Calculated properties

gas-phase dissociation RhCp(vtms) → Rh(vtms) + Cp, vtms: vinyltrimethylsilane by B2GP-PLYP-D3(BJ)//ωB97X-D3(BJ) (remark: not checked against measurements) -> bond dissociation energy at 0 K 3.91 eV
the gas-phase dissociation BMe2(tBu) → BMe2 + tBu by r2SCAN-D4//ωB97X-D3(BJ) (remark: not checked against measurements) -> bond dissociation energy at 0 K 3.53 eV
reaction PH2(NiPr2)(g) → PH2(g) + NiPr2(g) by PBE0-D3(BJ)//ωB97X-D3(BJ) (remark: not checked against measurements) -> bond dissociation energy at 0 K 2.62 eV
gas-phase dissociation GaCl3(NHMe2) → GaCl3 + HNMe2 by CCSD(T)//ωB97X-D3(BJ) (remark: not checked against measurements) -> bond dissociation energy at 0 K 1.69 eV
the gas-phase dissociation TaCl4(Me-amd) → TaCl3(Me-amd) + Cl, Me-amd: N,N'-dimethylacetamidinato by B2GP-PLYP-D3(BJ)//ωB97X-D3(BJ) (remark: not checked against measurements) -> bond dissociation energy at 0 K 4.01 eV
the gas-phase dissociation Ti(OMe)4(SMe2) → Ti(OMe)3(SMe2) + OCH3 by ωB97M-V//ωB97X-D3(BJ) (remark: not checked against measurements) -> bond dissociation energy at 0 K 3.75 eV
the gas-phase dissociation Co(tBu-dad)2 → Co(tBu-dad) + tBu-dad, tBu-dad: 1,4-di-tert-butyl-1,4-diazabutadiene by r2SCAN-D4//ωB97X-D3(BJ) (remark: not checked against measurements; a ground state's spin is unsure) -> bond dissociation energy at 0 K 3.60 eV
the gas-phase dissociation BMe2(hfac) → BMe(hfac) + CH3, hfac: hexafluoroacetylacetonato by B2GP-PLYP-D3(BJ)//ωB97X-D3(BJ) (remark: not checked against measurements) -> bond dissociation energy at 0 K 1.68 eV
gas-phase dissociation MnCp(CO)(PH3) → MnCp(CO) + PH3 by PBE0-D3(BJ)//ωB97X-D3(BJ) (remark: not checked against measurements; a ground state's spin is unsure) -> bond dissociation energy at 0 K 0.60 eV
gas-phase dissociation BMe2(Me-amd) → BMe(Me-amd) + CH3, Me-amd: N,N'-dimethylacetamidinato by B2GP-PLYP-D3(BJ)//ωB97X-D3(BJ) (remark: not checked against measurements) -> bond dissociation energy at 0 K 3.38 eV
gas-phase dissociation Co(CO)(NO)(PMe3) → Co(CO)(NO) + PMe3 by ωB97M-V//ωB97X-D3(BJ) (remark: not checked against measurements; spin-contaminated) -> bond dissociation energy at 0 K 1.53 eV
gas-phase dissociation Ru(NH2)(hfac)(CO)2 → Ru(NH2)(CO)2 + hfac, hfac: hexafluoroacetylacetonato by B2GP-PLYP-D3(BJ)//ωB97X-D3(BJ) (remark: not checked against measurements) -> bond dissociation energy at 0 K 3.85 eV
gas-phase dissociation CoCp(C4H6) → CoCp + 1,3-C4H6, ligand: butadiene by ωB97M-V//ωB97X-D3(BJ) (remark: not checked against measurements) -> bond dissociation energy at 0 K 2.15 eV
gas-phase dissociation Te(OH)(OtBu) → Te(OtBu) + OH by PBE0-D3(BJ)//ωB97X-D3(BJ) (remark: not checked against measurements) -> bond dissociation energy at 0 K 2.77 eV
gas-phase dissociation Nb(iPr)Cl4 → Nb(iPr)Cl3 + Cl by PBE0-D3(BJ)//ωB97X-D3(BJ) (remark: not checked against measurements) -> bond dissociation energy at 0 K 3.14 eV
the gas-phase dissociation Pt(CO)2(py) → Pt(CO)2 + pyridine, py: pyridine by PBE0-D3(BJ)//ωB97X-D3(BJ) (remark: not checked against measurements) -> bond dissociation energy at 0 K 0.65 eV